First-principles data

With HISS, we obtain for a (010)-oriented In$_{4}$Au$_{5}$Ni surface [C2/m, No. 12] (d$_{slab}$ = 8.0 Å) a theoretical E$_{gap}$ of 0.00 eV.
With DFT-r2SCAN, we obtain for a (010)-oriented SnIn$_{5}$Au$_{3}$ surface [Imm2, No. 44] (d$_{slab}$ = 13.9 Å) a work function Φ of 4.25 eV.
With r2SCAN+rVV10, we obtain for a neutral Cd vacancy (site 2 of 5) in PbCd5S2Se4 [Cm] (36-atom cell, from the pure elements) (remark: doubtful: it includes the strain energy of another functional's geometry) an energy of formation of 2.25 eV.
With r2SCAN+SOC, we obtain for a (11$\bar{2}$0)-oriented Cu$_{2}$Ta surface [P6/mmm, No. 191] (d$_{slab}$ = 6.3 Å) a γ$_{surf}$ of 2.41 J m⁻².
With DFT-PBEsol, we obtain for a (110)-oriented Ni$_{3}$Co$_{2}$ surface [I4/mmm, No. 139] (d$_{slab}$ = 5.2 Å) a magnetic moment per atom of 1.17 μB/atom.
With DFT-PBEsol, we obtain for the neutral zinc vacancy (site 1 of 2) in Zn$_{3}$AuSr$_{2}$ [Fmmm, No. 69] (pure-element reservoirs, 36-atom supercell) an energy of formation of 0.64 eV.
Calculations on a barium atom occupying a cesium lattice site (next to 2 Br, 3 Cl and 1 H) in Cs$_{4}$HCl$_{2}$Br [P2/m, No. 10] (1-in-16 replacement) with MACE-MPA-0 (machine-learned potential) yield a substitutional energy of 0.10 eV.
Calculations on Al$_{2}$InPd$_{8}$ [C2/m, No. 12] with DFT-r2SCAN yield a formation energy of -0.63 eV/atom.
Calculations on Sb substituting for Si in WTi2C2Si [P63/mmc] (1 in 8) with DFT-HSE06 yield a substitutional energy of 0.71 eV.
With rev-vdW-DF2, we obtain for the (100) surface of WP2 [Cmc21] (7.9 Å film) a work function Φ of 4.90 eV.
With DFT-PBEsol, we obtain for a (11$\bar{2}$0)-oriented Zn$_{3}$MgSe$_{3}$Te surface [R3m, No. 160] (d$_{slab}$ = 4.1 Å) a valence band maximum below the vacuum level of 5.78 eV.
With SG4, we obtain for an indium atom occupying a magnesium lattice site in CuYMg [Pbcm, No. 57] (1-in-8 replacement) a density of states within about 0.4 eV of the Fermi energy of 0.694 states/eV per atom.